Computed values

| compound | symmetry | theory | remark | net spin moment [μB/atom] |
|---|---|---|---|---|
| rhombohedral MnGe2Se4 | R-3m, no. 166 | r2SCAN+U+rVV10 | - | 0.00 |
| cubic Y2MgTe4 | Fd-3m, no. 227 | r2SCAN+rVV10 | - | 0.00 |
| cubic thulium monophosphide | Fm-3m, no. 225 | DFT-r2SCAN | 4f moments left out | 0.00 |
| NbMoSe4 | P-6m2 | r2SCAN+rVV10 | - | 0.00 |